Calculated properties

formula  space group  theory  result
Au4PaSb3P8F48  P-1  HSE06+D3  theoretical E_g 5.02 eV
(10-10)-oriented MgIrB surface  P6_222  RPBE  E_ads(C) from RPBE 2.02 eV